Compound; Space group; Case; Theory; V_avg (vs. Li, lower cutoff 0.05 V) [V]; Lithium storage capacity with a lower cutoff voltage of 0.05 V [mAh/g]; ΔV/V (Li half-cell, discharged to 0.05 V) [%]
SnNbSe2; P-6m2; metal: Li, role: anode; r2SCAN+rVV10; 0.91; 598; 133